DFT results

| compound | case | method | shortest bond length Ir-Ir [Å] | longest bond length Ir-Ir [Å] | bond length Ir-O (to the adsorbate) [Å] |
|---|---|---|---|---|---|
| clean Ir(111) | surface Ir atom (bonded to 9 Ir, and to O of the adsorbate; level with the adsorbate-free surface's top heavy atom) beside intact adsorbed iPrOH, adsorbed at a surface density of 0.98 × 10¹⁴ per cm² | r2SCAN+rVV10 | 2.69 | 2.74 | 2.23 |